Calculated properties

formula	symmetry	case	functional	remark	result
HfTiN	Cmmm, #65	uniaxial [010] strain of +2.4%, laterally clamped	GGA-PBE	-	density of electronic states g(E) within roughly 0.2 eV on either side of the Fermi level 0.490 states/eV per atom; strain energy 9.499 meV atom⁻¹; stress along the uniaxial loading direction (positive for tension) 8.519 GPa
alpha-NiS	P63/mmc	+3.6% biaxial strain in the (0001) plane, other dimensions held	AM05	-	density of electronic states g(E) within roughly 0.2 eV on either side of the Fermi level 0.765 states/eV per atom; ⟨v$_{F}$⟩ 3.151 10⁵ m/s
Ru$_{2}$PtNi	P2/m, #10	under 3 GPa pressure	rev-vdW-DF2	-	density of electronic states g(E) within roughly 0.2 eV on either side of the Fermi level 1.515 states/eV per atom; ⟨v$_{F}$⟩ 3.080 10⁵ m/s
WMoPt$_{2}$	Pm, #6	+4.5% [001] uniaxial strain	r²SCAN	-	density of electronic states g(E) within roughly 0.2 eV on either side of the Fermi level 0.720 states/eV per atom; strain energy 24.32 meV atom⁻¹; stress along the uniaxial loading direction (positive for tension) 9.829 GPa
PdCuAl4	P4/mmm	-	DFT-LDA	-	density of electronic states g(E) within roughly 0.2 eV on either side of the Fermi level 0.347 states/eV per atom
AuAg$_{2}$Sn$_{3}$	Fmm2, #42	-1% [100] uniaxial strain	GGA-PBE	-	density of electronic states g(E) within roughly 0.2 eV on either side of the Fermi level 0.345 states/eV per atom
PtSe	-	sheet, on the lattice of PtTe	r²SCAN	-	density of electronic states g(E) within roughly 0.2 eV on either side of the Fermi level 0.685 states/eV per atom
GaVS4	Cmmm	at 2.5 GPa	GGA-PBEsol	doubtful	density of electronic states g(E) within roughly 0.2 eV on either side of the Fermi level 0.405 states/eV per atom
NbWAl$_{6}$	Cmmm, #65	-	r²SCAN	-	density of electronic states g(E) within roughly 0.2 eV on either side of the Fermi level 0.351 states/eV per atom; VRH shear modulus G 103.1 GPa; aggregate Young's modulus Y (VRH) 251.2 GPa; Poisson's ratio (Hill) 0.218; polycrystalline longitudinal sound velocity 6.921 km s⁻¹; transverse sound velocity v$_{t}$ of the polycrystalline aggregate 4.155 km s⁻¹
MnFeCo	I4mm, #107	-	BLYP	doubtful	density of electronic states g(E) within roughly 0.2 eV on either side of the Fermi level 1.617 states/eV per atom; ⟨v$_{F}$⟩ 2.390 10⁵ m/s; electron spin polarization in an energy window around E$_{F}$ -29.59 %; maximum spin magnetic moment on a single atom 2.001 μB
PdCo3	Pm-3m	on the lattice of PdCu3	GGA-PBEsol	-	density of electronic states g(E) within roughly 0.2 eV on either side of the Fermi level 1.191 states/eV per atom; ⟨v$_{F}$⟩ 3.072 10⁵ m/s; electron spin polarization in an energy window around E$_{F}$ -74.67 %; maximum spin magnetic moment on a single atom 1.797 μB
SeMoO$_{6}$	P4/mmm, #123	with the lattice vectors of WMoO$_{6}$	r²SCAN	-	density of electronic states g(E) within roughly 0.2 eV on either side of the Fermi level 0.534 states/eV per atom
GdPtHgAg	F-43m	-	GGA-PBEsol	-	density of electronic states g(E) within roughly 0.2 eV on either side of the Fermi level 0.578 states/eV per atom; ⟨v$_{F}$⟩ 6.166 10⁵ m/s; electron spin polarization in an energy window around E$_{F}$ -0.68 %; maximum spin magnetic moment on a single atom 6.972 μB
FeCoGa$_{2}$	P2$_{1}$, #4	-	GGA-PBEsol	-	density of electronic states g(E) within roughly 0.2 eV on either side of the Fermi level 0.945 states/eV per atom; electron spin polarization in an energy window around E$_{F}$ -31.41 %; maximum spin magnetic moment on a single atom 1.909 μB
Co$_{3}$NiCu$_{3}$Zn	P-6m2, #187	-	LAK	-	density of electronic states g(E) within roughly 0.2 eV on either side of the Fermi level 0.677 states/eV per atom; electron spin polarization in an energy window around E$_{F}$ -54.31 %; maximum spin magnetic moment on a single atom 1.979 μB
AgSe	F-43m	-	PBE+D3(BJ)	-	density of electronic states g(E) within roughly 0.2 eV on either side of the Fermi level 0.896 states/eV per atom; ⟨v$_{F}$⟩ 5.016 10⁵ m/s